DFT results

W3IrB3 in Cmcm
functional: r2SCAN
B–B nearest-neighbor distance: 1.84 Å
shortest Ir–B bond length: 2.18 Å
shortest W–B bond length: 2.30 Å

tetragonal Ta4GeP in #124
functional: r2SCAN
rigidity modulus: 104 GPa
E: 270 GPa
Poisson ratio: 0.30
density: 14.3 g/cm^3
bulk modulus B: 225 GPa
universal elastic anisotropy index: 0.07

tetragonal CaLaSi4 in #119
functional: r2SCAN
position of the reflectivity dip: 440 nm
reflectance at the local minimum of the reflection spectrum: 46 %

trigonal K3Li2HgF9 in #164
functional: r2SCAN
average mercury spin moment with its induced spin polarisation included: 2 μ_B